Computed values

orthorhombic Sc6Ag5Cu in Immm, no. 71, neutral silver antisite on the scandium site (AgSc) (next to 7 Ag, 1 Cu and 6 Sc), 24-atom supercell by DFT-PBEsol => density of states within about 0.4 eV of the Fermi level 0.850 states/eV per atom
trigonal Hf2VC3 in P-3m1, no. 164, carbon-site boron (B_{C}) (next to 3 Hf and 3 V), site fraction 1/12 by MS-PBEl => density of states within about 0.4 eV of the Fermi level 0.312 states/eV per atom
cubic Cr6InSi in Pm-3, no. 200 by SCAN => density of states within about 0.4 eV of the Fermi level 0.670 states/eV per atom
monoclinic ZrFe5Ga7 in C2, no. 5 by hybrid DFT (HSE06) => density of states within about 0.4 eV of the Fermi level 0.299 states/eV per atom, spin polarisation near the Fermi level -22.91 %, largest spin moment on one atom 2.980 μB
hexagonal Nb3Te4 in P63/m, no. 176, niobium-site indium (InNb), site fraction 1/18 by DFT (r2SCAN) => density of states within about 0.4 eV of the Fermi level 0.385 states/eV per atom
B8 AlAs, aluminum-site niobium (NbAl), site fraction 1/36 by DFT (r2SCAN) (remark: doubtful) => density of states within about 0.4 eV of the Fermi level 0.196 states/eV per atom
tetragonal Hf2Pt9Ga in P4/mmm, no. 123, neutral platinum vacancy (VPt) (site 1 of 4), 24-atom supercell by rev-vdW-DF2 => density of states within about 0.4 eV of the Fermi level 0.398 states/eV per atom
trigonal Sc3AsS2 in P-3m1, no. 164, arsenic-site silicon (SiAs), site fraction 1/4 by SOGGA => density of states within about 0.4 eV of the Fermi level 0.387 states/eV per atom
trigonal Sr6AgCu in P-31c, no. 163, silver-site cadmium (CdAg), site fraction 1/4 by optB88-vdW => density of states within about 0.4 eV of the Fermi level 0.903 states/eV per atom
Pd5AuIn6 in P2/m, neutral Pd vacancy (site 2 of 3), 24-atom cell by DFT (r2SCAN) => density of states within about 0.4 eV of the Fermi level 0.321 states/eV per atom
La3ScSn12 in P4/mmm, neutral C interstitial, 32-atom cell by AM05 => density of states within about 0.4 eV of the Fermi level 0.559 states/eV per atom
Sc2AuAl3 in R-3m by DFT (LDA) => density of states within about 0.4 eV of the Fermi level 0.735 states/eV per atom
hexagonal Co2Al5 in P63/mmc, no. 194, aluminum-site antimony (SbAl) (next to 6 Al and 6 Co), site fraction 1/20 by BEEF-vdW (remark: doubtful: the average over energy may be far from the value at the Fermi level itself, and can even change the other way) => density of states within about 0.4 eV of the Fermi level 0.337 states/eV per atom
tetragonal LaIrGe2Si in I4mm, no. 107, neutral iridium antisite on the lanthanum site (IrLa), 25-atom supercell by r2SCAN+D3(BJ) => density of states within about 0.4 eV of the Fermi level 0.306 states/eV per atom
tetragonal NiAg8 in I4/mmm, no. 139, neutral hydrogen at an interstitial site (H_{i}), 27-atom supercell by rMS-RPBEl => density of states within about 0.4 eV of the Fermi level 0.346 states/eV per atom
trigonal TiMo3Ga2C2 in P3m1, no. 156 by HISS => density of states within about 0.4 eV of the Fermi level 0.318 states/eV per atom